Calculated properties

r2SCAN run on Mg2SO in Cmmm finished: cell parameter a = 8.186 Å, lattice constant b = 9.438 Å, cell length c = 3.591 Å, density ρ = 2.315 g/cc, avg. NN distance rNN = 2.093 Å, shortest center-to-vertex distance in the O coordination polyhedron = 1.988 Å
HSE06+D3 run on sulfur (S) in P3221, no. 154 (remark: doubtful: the cells may differ in a second way, such as a distortion that only some of them made, so their differences needn't come from the stated change) finished: lowest zone-centre optic mode frequency (negative when imaginary) = 23.74 1/cm